crystal, symmetry, theory, energy at which direct absorption first reaches 1 per micrometre [eV], theoretical optical absorption onset relative to E_g [eV], energy at which direct absorption first reaches 10 per micrometre [eV], direct optical absorption coefficient α at λ = 589 nm [per μm], ideal PCE at 0.5 μm absorber thickness (direct transitions only) [%]
MgNiP2O7, P-1, r2SCAN+U shifted to the HSE06 gap, 5.46, 0.34, 6.63, 0.00, 0.0
pure-silica chabazite (SiO2), -, r2SCAN shifted to the HSE06 gap, 9.11, 1.56, 9.53, 0.00, 0.0